Computed values

amorphous MgSiO3, reaction Si-O + H2 → Si-H + H-O of one molecule with one Si-O bond, at one 1.65 Å bond picked for a low transition state, with the attacked Si bonded to 4 O, and the leaving O to 1 Si and 2 Mg at angles of 93° and 113° to the bond / PBE0-D3(BJ) on r²SCAN+rVV10 geometries (remark: a learned potential made the glass; the highest of 2 saddles) / calculated zone-centre energy gap of the cell at the reaction's saddle point: 5.79 eV
borosilicate glass with an atomic ratio B:Si = 4:15 (modeled as Si₃₀B₈O₇₂), reaction Si-O + NH3 → Si-NH2 + H-O of one molecule with one Si-O bond, scissile bond 1.62 Å, one site picked for a low-lying TS, Si reaction center bound to 4 O, departing O bound to 1 B and 1 Si at 126° from the scissile bond / PBE0-D3(BJ) on r²SCAN+rVV10 geometries (remark: the glass is a bond-switching model; the highest of 2 saddles; a higher saddle may lie on the way) / calculated zone-centre energy gap of the cell at the reaction's saddle point: 7.66 eV
amorphous SiBCN (hydrogen content 8 at.%, cell composition Si₂₈B₂₄N₅₄C₈H₁₀), reaction B-N + HBr → B-Br + H-N of one molecule with one B-N bond, single site chosen for low TS energy: bond length 1.46 Å, attacked B bound to 2 N and 1 C, leaving N bound to 1 B and 2 Si at 109° and 114° to the reacting bond / r²SCAN+rVV10 (remark: the glass is a bond-switching model; this glass's gap and easiest reactions may be those of defects; the molecule falls apart with no barrier; the attacked bond doesn't fully break) / calculated supercell band gap at Γ in the product state: 2.67 eV
glassy Ta₃N₅, reaction Ta-N + HBr → Ta-Br + H-N of one molecule with one Ta-N bond, single 2.06 Å bond picked for low TS energy, attacked Ta 6-fold coordinated by N, leaving N 3-fold coordinated by Ta with its other bonds at 103° and 119° to this one / PBE0-D3(BJ) on r²SCAN+rVV10 geometries (remark: a learned potential made the glass) / calculated band gap Eg at Γ of the pristine host (no molecule present): 3.05 eV
glassy La₂Si₂O₇, reaction Si-O + HF → Si-F + H-O of one molecule with one Si-O bond, one typical site, d(Si–O) = 1.61 Å, ∠Si–O–X = 94°, 96° and 145° to this bond, attacked Si coordination 4 O, leaving O coordination 1 Si + 3 La / PBE0-D3(BJ) on r²SCAN+rVV10 geometries (remark: a learned potential made the glass) / calculated band gap Eg at Γ of the pristine host (no molecule present): 6.96 eV / calculated zone-center band gap of the supercell with the intact molecule next to the reaction site: 7.02 eV
amorphous La2O3, reaction La-O + NH3 → La-NH2 + H-O of one molecule with one La-O bond, at one 2.34 Å bond picked as typical, with the attacked La bonded to 7 O, and the leaving O to 4 La at angles of 96°, 102° and 102° to the bond / PBE0-D3(BJ) on r²SCAN+rVV10 geometries (remark: a learned potential made the glass; the attacked bond doesn't fully break) / calculated supercell band gap at Γ in the product state: 5.62 eV
glassy Si₂N₂O, reaction Si-O + CH3OH → Si-OCH3 + H-O of one molecule with one Si-O bond, a single typical 1.61 Å bond between the attacked Si (bound to 3 O, 1 N) and the leaving O (bound to 2 Si, bond angle 114°) / PBE0-D3(BJ) on r²SCAN+rVV10 geometries (remark: a learned potential made the glass) / calculated band gap Eg at Γ of the pristine host (no molecule present): 4.96 eV / calculated zone-center band gap of the supercell with the intact molecule next to the reaction site: 5.05 eV
glassy TiO₂, reaction Ti-O + CH3OH → Ti-OCH3 + H-O of one molecule with one Ti-O bond, attack at the Ti of one TiO6 unit, 1.97 Å bond taken as typical, leaving O shared by 3 Ti at 102° and 145° to this bond / PBE0-D3(BJ) on r²SCAN+rVV10 geometries (remark: a learned potential made the glass) / calculated band gap Eg at Γ of the pristine host (no molecule present): 4.97 eV / calculated zone-center band gap of the supercell with the intact molecule next to the reaction site: 4.82 eV
borophosphosilicate glass with three B and two P to 14 Si (modelled as Si28B6P4O75), reaction B-O + HBr → B-Br + H-O of one molecule with one B-O bond, at one 1.38 Å bond picked as typical, with the attacked B bonded to 3 O, and the leaving O to 1 B and 1 P at an angle of 142° to the bond / r²SCAN+rVV10 (remark: the glass is a bond-switching model; a higher saddle may lie on the way) / calculated zone-centre energy gap of the cell at the reaction's saddle point: 4.99 eV
glassy GeSe, reaction Ge-Se + HCl → Ge-Cl + H-Se of one molecule with one Ge-Se bond, at one Ge–Se bond taken as typical, 2.4 Å long and at 96° to the leaving atom's other bond, attacked Ge coordinated to 2 Se and 2 Ge, leaving Se to 2 Ge / PBE0-D3(BJ) on r²SCAN+rVV10 geometries (remark: a learned potential made the glass; the attacked bond doesn't fully break) / calculated supercell band gap at Γ in the product state: 1.81 eV
glassy Na₂Si₂O₅, reaction Si-O + HF → Si-F + H-O of one molecule with one Si-O bond, at one 1.58 Å bond picked for a low product, with the attacked Si bonded to 4 O, and the leaving O to 1 Si and 3 Na at angles of 98°, 104° and 114° to the bond / PBE0-D3(BJ) on r²SCAN+rVV10 geometries (remark: a learned potential made the glass) / calculated band gap Eg at Γ of the pristine host (no molecule present): 6.20 eV
glassy LaAlO₃, reaction Al-O + H2 → Al-H + H-O of one molecule with one Al-O bond, for one 1.76 Å Al–O bond chosen for a low-energy transition state, attacked Al bonded to 4 O, leaving O bonded to 1 Al and 3 La at 84°, 123° and 131° to that bond / PBE0-D3(BJ) on r²SCAN+rVV10 geometries (remark: a learned potential made the glass; the attacked bond doesn't fully break; a higher saddle may lie on the way) / calculated zone-centre energy gap of the cell at the reaction's saddle point: 5.77 eV
amorphous SiO_x network with stoichiometry x = 1.75 (represented by Si₄₀O₇₀), reaction Si-O + HCl → Si-Cl + H-O of one molecule with one Si-O bond, cleavage of one 1.65 Å bond selected for a low-lying TS, attacked Si coordinated to 3 O and 1 Si, departing O to 2 Si, bond angle 146° at that O / PBE0-D3(BJ) on r²SCAN+rVV10 geometries (remark: the glass is a bond-switching model) / calculated band gap Eg at Γ of the pristine host (no molecule present): 6.75 eV / calculated zone-center band gap of the supercell with the intact molecule next to the reaction site: 6.75 eV / calculated zone-centre energy gap of the cell at the reaction's saddle point: 6.63 eV / calculated supercell band gap at Γ in the product state: 7.11 eV
amorphous Al3O3N, reaction Al-O + NH3 → Al-NH2 + H-O of one molecule with one Al-O bond, at one 1.86 Å bond picked as typical, with the attacked Al bonded to 5 O and 1 N, and the leaving O to 3 Al at angles of 129° and 140° to the bond / r²SCAN+rVV10 (remark: a learned potential made the glass) / calculated band gap Eg at Γ of the pristine host (no molecule present): 3.63 eV / calculated zone-center band gap of the supercell with the intact molecule next to the reaction site: 3.70 eV / calculated zone-centre energy gap of the cell at the reaction's saddle point: 3.96 eV / calculated supercell band gap at Γ in the product state: 3.63 eV
glassy InGaZnO₄, reaction In-O + H2 → In-H + H-O of one molecule with one In-O bond, for cleavage of one typical In–O bond of length 2.26 Å, In center bound to 6 O, departing O bound to 2 Zn and 2 In, angles at O of 90°, 99° and 132° to the bond / PBE0-D3(BJ) on r²SCAN+rVV10 geometries (remark: a learned potential made the glass; reducing the cations instead may be far more favourable) / calculated zone-centre energy gap of the cell at the reaction's saddle point: 3.44 eV / calculated supercell band gap at Γ in the product state: 3.36 eV
glassy GeSe₂, reaction Se-Se + H2S → Se-SH + H-Se of one molecule with one Se-Se bond, at one 2.36 Å bond picked as typical, with the attacked Se bonded to 1 Ge and 1 Se, and the leaving Se to 1 Se and 1 Ge at an angle of 101° to the bond / PBE0-D3(BJ) on r²SCAN+rVV10 geometries (remark: a learned potential made the glass) / calculated band gap Eg at Γ of the pristine host (no molecule present): 2.36 eV / calculated zone-center band gap of the supercell with the intact molecule next to the reaction site: 2.37 eV / calculated supercell band gap at Γ in the product state: 2.35 eV
glassy SrTiO₃, reaction Ti-O + NH3 → Ti-NH2 + H-O of one molecule with one Ti-O bond, one typical site, d(Ti–O) = 1.78 Å, ∠Ti–O–X = 99°, 108° and 133° to this bond, attacked Ti coordination 4 O, leaving O coordination 1 Ti + 3 Sr / PBE0-D3(BJ) on r²SCAN+rVV10 geometries (remark: a learned potential made the glass; the attacked bond doesn't fully break) / calculated zone-centre energy gap of the cell at the reaction's saddle point: 4.93 eV / calculated supercell band gap at Γ in the product state: 5.01 eV
glassy WO₃, reaction W-O + H2S → W-SH + H-O of one molecule with one W-O bond, single typical site: bond length 1.93 Å, W under attack with 6 O neighbors, departing O with 2 W neighbors and a bond angle of 109° / r²SCAN+rVV10 (remark: a learned potential made the glass; its cells are open ones, with large voids) / calculated band gap Eg at Γ of the pristine host (no molecule present): 2.77 eV / calculated zone-center band gap of the supercell with the intact molecule next to the reaction site: 0.87 eV
hydrogenated amorphous silicon carbonitride (SiCN:H) with 21% H (modelled as Si46N32C26H28), reaction Si-H + H2 → Si-H + H2 of one molecule with one Si-H bond, at one 1.49 Å bond picked as typical, with the attacked Si bonded to 1 H, 2 N and 1 C, and the leaving H to 1 Si / PBE0-D3(BJ) on r²SCAN+rVV10 geometries (remark: the glass is a bond-switching model; this glass's gap and easiest reactions may be those of defects) / calculated band gap Eg at Γ of the pristine host (no molecule present): 3.19 eV / calculated zone-center band gap of the supercell with the intact molecule next to the reaction site: 3.19 eV / calculated zone-centre energy gap of the cell at the reaction's saddle point: 3.19 eV / calculated supercell band gap at Γ in the product state: 3.19 eV